DFT results

When the [11̄1]-oriented step edge on the (110) face of MoSi₂ (C11b structure, unreconstructed, monolayer-high step) is calculated with PBEsol (remark: the same calculation in r2SCAN+rVV10 missed its lab check; not converged with the slab's thickness or the k-mesh), the ratio of step energies (this one's per length to that of the step along [1-10]) is 3.31.